With r2SCAN meta-GGA, we obtain for a (11-20)-oriented surface of norsethite BaMgC2O6 (R-3m, #166) (7.6-Å-thick slab) (remark: doubtful: it includes the strain energy of another functional's geometry) a surface energy of 0.93 J/m2. Calculations on Pt1 S2 Se2 Zr1 (Pm, #6) with rev-vdW-DF2 (remark: doubtful) yield an electron effective mass of 0.36 m_e.